Simulation summary

## InGaZnO₄ [P2/m, #10], Al–F defect pair (Al_Ga–Fᵢ), Ga and Zn ordered in rows, charge +2, spin 3/2, about C1 symmetry, nucleus: Ga with 5 O at 1.89 to 2.10 Å, 4.38 Å from the atom with the most spin
r2SCAN on HSE06 geometries results
remark: the isotropic part lacks core polarization; in a test radical the isotropic part was over 25% off the all-electron value
isotropic ⁶⁹Ga hyperfine coupling a: -29.4 MHz
axial ⁶⁹Ga hyperfine coupling b (A∥ = a + 2b): -0.69 MHz

## wurtzite GaN [P6₃mc, #186], Ge atom occupying a N lattice site (GeN), charge 0, spin 1/2, about C1 symmetry, nucleus: Ga with 3 N at 1.91 to 1.93 Å and 1 Ge at 2.33 Å, 2.33 Å from the atom with the most spin
HSE06 results
remark: the isotropic part lacks core polarization
isotropic ⁶⁹Ga hyperfine coupling a: 216 MHz
axial ⁶⁹Ga hyperfine coupling b (A∥ = a + 2b): 65.3 MHz

## beta-Ga₂O₃ [C2/m, #12], F–N defect pair (FO–NO), charge +1, spin 1/2, on the O site with 3 Ga at a mean 1.91 Å and the O site with 3 Ga at a mean 1.87 Å, about C1 symmetry, nucleus: Ga with 4 O at 1.83 to 1.89 Å, 3.41 Å from the atom with the most spin
HSE06 results
remark: the isotropic part lacks core polarization
isotropic ⁶⁹Ga hyperfine coupling a: -6.46 MHz
axial ⁶⁹Ga hyperfine coupling b (A∥ = a + 2b): 0.40 MHz